rhombohedral Al7P4Sb3 (R3) (under biaxial strain of -2% in the (11-20) plane) was studied in PBEsol, where its conduction-band effective mass equals 0.31 m₀.
Within r2SCAN, tetragonal Cs2CuBrCl6 (I4/mmm) is found to have a conduction-band effective mass of 0.41 m₀.
triclinic C4H20Cl6Ir2O6 (P-1) was studied in rVV10 (remark: doubtful), where its conduction-band effective mass equals 3.51 m₀.
orthorhombic Cs2SeS2 (Cmc2_1) (-3% [001] uniaxial strain) was studied in r2SCAN, where its conduction-band effective mass equals 0.61 m₀.
orthorhombic Pb4GaTaO8 (lead gallium tantalum oxide) (Cmmm) (under 6 GPa) was studied in PBEsol, where its conduction-band effective mass equals 0.32 m₀.
cubic double perovskite strontium aluminum niobate (under biaxial strain of -1.5% in the (001) plane) was studied in r2SCAN, where its conduction-band effective mass equals 0.92 m₀.
Within PBEsol+D3, CO2-III (Cmce) is found to have a conduction-band effective mass of 1.61 m₀.
C10H12P2O4 (P-1) was studied in rVV10, where its conduction-band effective mass equals 1.64 m₀.
C7H6N2 (P21) (at 1.5 GPa) was studied in r2SCAN (remark: doubtful), where its conduction-band effective mass equals 2.82 m₀.
Within LDA, SrClI (C2/m) is found to have a conduction-band effective mass of 0.31 m₀.
orthorhombic BaTeBr (Immm) was studied in PBEsol (remark: doubtful), where its conduction-band effective mass equals 0.21 m₀.
Within r2SCAN, monoclinic C6H10O6 (C2) (under 4 GPa) (remark: doubtful) is found to have a conduction-band effective mass of 6.41 m₀.